Simulation summary

formula, space group, case, method, remark, result
ordered InSe₀.₇₅S₀.₂₅, -, "Cd substitutional on In (Cd(In)) (site 4 of 4) in a sheet, x_Cd = 12.5%", PBEsol, "doubtful: the moment doesn't fit the electron count, so bands are partly filled on this k-mesh", net spin moment of the cell 0.876 μB; largest spin moment on one atom 0.064 μB
monoclinic HfO₂, -, "neutral Hf vacancy (V(Hf)), 24-site supercell", PBEsol, -, net spin moment of the cell 4 μB; largest spin moment on one atom 0.704 μB
cubic BaCl2, Fm-3m, "K substituting for Ba, 25% K", WC, doubtful, net spin moment of the cell 0.016 μB; largest spin moment on one atom 0.002 μB
monoclinic Pb₅Zr₃Ti₂O₁₅, "Cm, No. 8", "Al substitutional on Pb (Al(Pb)) (site 3 of 5), 1 out of 5", r2SCAN, -, net spin moment of the cell 1 μB; largest spin moment on one atom 0.098 μB
rhombohedral ordered Mg₀.₈Zn₀.₂O, "R-3m, No. 166", "neutral interstitial Li atom (Liᵢ), 40-site supercell", PBEsol, doubtful, net spin moment of the cell 0.123 μB; largest spin moment on one atom 0.012 μB
trigonal YGaAl₂N₄, "P3m1, No. 156", "neutral N vacancy (V(N)) (next to 3 Al and 1 Ga), 32-site supercell", LDA, doubtful, net spin moment of the cell 0.002 μB; largest spin moment on one atom 0.000 μB
perovskite KZnF₃, -, "Ga substitutional on Zn (Ga(Zn)), x_Ga = 12.5%", PBEsol, doubtful, net spin moment of the cell 0.407 μB; largest spin moment on one atom 0.107 μB
NaBaBi, P31m, "neutral Na interstitial, 27-atom cell", PBEsol, doubtful, net spin moment of the cell 0.243 μB; largest spin moment on one atom 0.014 μB
MoSSe, P-6m2, "Cl substituting for Se, 1 in 8", r2SCAN+D3(BJ), doubtful, net spin moment of the cell 0.127 μB; largest spin moment on one atom 0.038 μB
orthorhombic In₃GaPSb₃, "Pmm2, No. 25", "neutral Sb vacancy (V(Sb)) (site 1 of 3), 32-site supercell", PBEsol, "doubtful: the moment doesn't fit the electron count, so bands are partly filled on this k-mesh", net spin moment of the cell 0.549 μB; largest spin moment on one atom 0.048 μB
trigonal ordered In₀.₂₅Ga₀.₇₅N, "P3m1, No. 156", "Mn substitutional on Ga (Mn(Ga)) (site 2 of 3), x_Mn = 16.7%", PBE, -, net spin moment of the cell 3.931 μB; largest spin moment on one atom 3.385 μB
rutile MgF₂, -, "neutral Mg vacancy (V(Mg)), 24-site supercell", r2SCAN, -, net spin moment of the cell 2 μB
trigonal Hf₂ZrS₆, "P-3m1, No. 164", "As substitutional on S (As(S)) (site 1 of 3), 1 out of 24", r2SCAN+D3(BJ), "doubtful: the moment doesn't fit the electron count, so bands are partly filled on this k-mesh", net spin moment of the cell 0.750 μB; largest spin moment on one atom 0.217 μB
hexagonal LiBr, "P6₃/mmc, No. 194", "neutral Li self-interstitial (Liᵢ), 48-site supercell", PBE, doubtful, net spin moment of the cell 0.248 μB; largest spin moment on one atom 0.004 μB
Sb₂Te₃, -, "neutral Te vacancy (V(Te)) (6-fold site) in a sheet, biaxial strain ε∥ = -2%, cell size 45 atoms", RPBE, doubtful, net spin moment of the cell 0.500 μB; largest spin moment on one atom 0.029 μB
sulvanite-type Cu₃VSe₄, -, "Pb substitutional on Cu (Pb(Cu)), 1 out of 12", PBEsol, -, net spin moment of the cell 1 μB; largest spin moment on one atom 0.370 μB
monoclinic Ga₂Al₂SiO₈, "Cm, No. 8", "Hg substitutional on Al (Hg(Al)) (6-fold site), 1 out of 4", LAK, "doubtful: the moment doesn't fit the electron count, so bands are partly filled on this k-mesh", net spin moment of the cell 0.500 μB; largest spin moment on one atom 0.112 μB
monoclinic NaLiGe₂Si₂N₆, "Cm, No. 8", "C substitutional on N (C(N)) (next to 2 Ge), x_C = 5.56%", PBE+D3, -, net spin moment of the cell 1 μB; largest spin moment on one atom 0.724 μB
hexagonal RbSn₂AsBr₂, "P-6m2, No. 187", "Se substitutional on Br (Se(Br)), 1 out of 8", r2SCAN, "doubtful: the moment doesn't fit the electron count, so bands are partly filled on this k-mesh", net spin moment of the cell 0.639 μB; largest spin moment on one atom 0.054 μB
monoclinic In₂GaAl₃N₆, "Cm, No. 8", "neutral N vacancy (V(N)) (next to 3 Al and 1 In), 36-site supercell", revPBE+D3, doubtful, net spin moment of the cell 0.336 μB; largest spin moment on one atom 0.042 μB
CoCl₂, -, "neutral Cl vacancy (V(Cl)) in a sheet, 36-site supercell", PW91, -, net spin moment of the cell 35 μB; largest spin moment on one atom 2.508 μB
cubic TiNbCo₄, "F-43m, No. 216", "Ta substitutional on Nb (Ta(Nb)), 1 out of 4", MS2, doubtful, net spin moment of the cell 17.14 μB; largest spin moment on one atom 1.040 μB
tetragonal KLaTi₂O₆, "P4/mmm, No. 123", "neutral O vacancy (V(O)) (site 3 of 3), 40-site supercell", PBEsol, "doubtful: the moment doesn't fit the electron count, so bands are partly filled on this k-mesh", net spin moment of the cell 0.516 μB; largest spin moment on one atom 0.068 μB
WSe₂, -, "Nb substitutional on W (Nb(W)) in a sheet, x_Nb = 25%", r2SCAN, "doubtful: the moment doesn't fit the electron count, so bands are partly filled on this k-mesh", net spin moment of the cell 0.625 μB; largest spin moment on one atom 0.102 μB